DFT results

* Co(0001) (clean surface), ordered monolayer of the phosphonic acid C2H7O3P (R-PO(OH)2 → RPO3H* + ½ H2, R = ethyl), molecular coverage 3.81 nm⁻², 1 per periodic cell: rev-vdW-DF2 (remark: not checked against measurements; uncertain by about 0.2 μB) change in spin moment of the ferromagnetic slab upon adsorption 0.0 μB per molecule